Calculated properties

compound	space group	method	heat of formation [eV atom⁻¹]
triclinic BaSn30MoSe32	P1	r2SCAN+rVV10	-0.5